Simulation summary

| compound | case | theory | remark | result |
|---|---|---|---|---|
| an isolated pair of neutral Li and Pb atoms | lowest electronic state found, head-on collision, by centre-of-mass energy | scalar-relativistic MP2 | not checked against measurements; lacks spin-orbit coupling, which matters here | closest-approach distance at 1 eV 1.817 Å; closest-approach distance at 3 eV 1.655 Å; closest-approach distance at 10 eV 1.375 Å; closest-approach distance at 30 eV 1.083 Å; closest-approach distance at 100 eV 0.800 Å |
| asymmetric 33.6° grain boundary (-2 -13 5)/(-3 -3 2) (Σ33) in fcc Ir | - | GGA-PBEsol | not checked against measurements | interfacial energy of the grain boundary 2.11 J/m2 |
| a-SiO2 with an OH site density of 4.1 sites/nm² | reaction [C4H12NSi]* + Mo(cht)(CO)3 → [C4H12NSi]Mo(cht)(CO)2* + CO (Mo(cht)(CO)3 = tricarbonyl(cycloheptatriene)molybdenum) at a full inhibitor layer of bis(dimethylamino)dimethylsilane (bound by SiMe2(NMe2)2 + H* → SiC4H12N* + C2H7N; 2.1 per nm²), less one molecule per cell,, 1.45 nm² of surface per supercell | HSE06-D3(BJ)//r2SCAN+rVV10 | not checked against measurements; a lower path may exist; from a constrained structure, not a true saddle; one patch of a glass that a learned potential made; the constraint may raise the top; the reference layer relaxed to a lower form; the slab has a lower form | energy of the transition state with respect to the separated reactants 1.23 eV; activation barrier from the adsorbed state 2.09 eV |
| organosilicate glass (SiCOH) with one methyl group to each Si (modelled as Si22C22O33H66) | reaction Si-CH3 + H2 → Si-H + CH4 of one molecule with one Si-CH3 bond, at one 1.85 Å bond picked for a low transition state, with the attacked Si bonded to 2 O and 2 C, and the leaving C to 3 H and 1 Si at angles of 111°, 111° and 113° to the bond | r2SCAN on r2SCAN+rVV10 geometries | the same calculation in r2SCAN+rVV10 missed its lab check on reaction energies; the glass is a bond-switching model | reaction energy (relative to the gas-phase molecule and pristine glass, by-product in the gas phase, negative if exothermic) -0.17 eV |
| bare NiSi(010), in the setting Pnma, whose b is the shortest axis | Si atom (bonded to 3 H, and to 2 Ni of the surface; one of 2 alike) of intact adsorbed Si2H6, coverage 0.89 per nm² | r2SCAN ΔSCF on r2SCAN+rVV10 geometries | not checked against measurements; the thin slab distorts; the surface is metastable, as it has a lower form; at best metastable, as a reacted form is lower | work-function-corrected Si 2p3/2 BE shift (adsorbate-free surface Φ added) relative to Si bonded to 3 H and Si in gas-phase Si2H6 -2.00 eV; initial-state component of the Si 2p3/2 binding-energy shift with respect to Si bonded to 3 H and another Si in the free Si2H6 molecule (vacuum-referenced by adding the adsorbate-free surface's work function) 0.87 eV; final-state part of ΔBE(Si 2p3/2) vs. Si bonded to 3 H and Si in Si2H6(g) (work function Φ of the adsorbate-free surface added) -2.87 eV |
| 9R lithium | - | r²SCAN | not checked against measurements | areal ballistic conductance for transport normal to the (0001) plane 0.784 ×10¹⁵ S/m²; areal ballistic conductance for transport normal to the (10-10) plane 0.761 ×10¹⁵ S/m²; areal ballistic conductance for transport normal to the (11-20) plane 0.783 ×10¹⁵ S/m²; areal ballistic conductance for transport normal to the (10-11) plane 0.760 ×10¹⁵ S/m²; ballistic conductance per area, mean over all planes 0.765 ×10¹⁵ S/m² |
| near-interfacial N-centered dangling bond (back-bond atoms: 2 Si) in a nitrided-SiO2-on-Si(110) structure | depth 0.2 Å in Si at interface 2, E_F at the Si valence-band maximum, relative to isolated H2 molecules | HSE | one site in one model; the defect moves or rebonds away from this site; not checked against measurements | formation energy of the defect in charge state +1 relative to the same site passivated by hydrogen 0.56 eV; formation energy of the defect in charge state 0 relative to the same site passivated by hydrogen 1.15 eV |
| θ-alumina | v_{Al} center, charge +1, spin 1, on the Al site with 4 O at a mean 1.77 Å, about C1 symmetry, nucleus: O with 1 O at 1.32 Å and 1 Al at 1.90 Å, 5.46 Å from the atom with the most spin | r2SCAN on HSE06 geometries | the state is in doubt | ¹⁷O quadrupole coupling constant -14.6 MHz; net unpaired spin inside the atomic Voronoi polyhedron 0.347 electrons |
| P21/c ZrO2 with 12.5% of the cations replaced by Ce | epitaxially strained to the (001) plane of the polar phase at -2% biaxial strain, in its own lowest-energy orientation, single Zr28Ce4O64 SQS | r2SCAN+rVV10 | the monoclinic phase is strongly distorted | mean Bader net atomic charge on cerium 2.41 e; mean Bader net atomic charge on zirconium 2.68 e; mean Bader net atomic charge on oxygen -1.32 e |
| *SiCl3N(C(CH3)(NCH3))(CH3) dissociation to *Me-amd + *SiCl3 on the Si termination of IrSi(011) (unit cell with b < a < c) | Me-amd: N,N'-dimethylacetamidinate | RPBE//rev-vdW-DF2 | only an estimate, as no saddle converged | E_TS relative to the gas-phase reactant 1.15 eV |
| HfO2 (Pca2₁) | (001)-oriented layer strained biaxially by +2%, whole-crystal polarization flip where former spacer layers turn polar and former polar layers turn into spacers | GGA-PBEsol | not checked against measurements | ΔE_sw (switching barrier) 27.9 meV per formula unit; P_s along c (ΔP/2) 47.1 μC/cm² |
| gaseous SrF2⁺ | doublet, cation of: strontium difluoride | ωB97X-D3(BJ) | - | ZPE correction 0.070 eV |